Simulation summary

transition-state theory on PBEsol predicts that a lone Ru adatom at a square-microfaceted A step on Hf(0001) (remark: the same calculation in r2SCAN+rVV10 missed its lab check on barriers) has a rate per path of hopping along the step's foot (25 °C) of 0.0057 s⁻¹, a rate per path of hopping along the step's foot (100 °C) of 5.4 s⁻¹, a rate per path of hopping along the step's foot (250 °C) of 13000 s⁻¹ and a rate per path of hopping along the step's foot (400 °C) of 990000 s⁻¹.